Computed values

According to vdW-DF-cx, the (010) surface of CaIr2B2 (Fddd) (4.6 Å film) (remark: doubtful) has a density of states within about 0.2 eV of the Fermi level of 0.359 states/eV per atom.
According to DFT (LDA), the (010) surface of Y2ScAu (Imm2) (12.7 Å film) has a density of states within about 0.2 eV of the Fermi level of 1.569 states/eV per atom.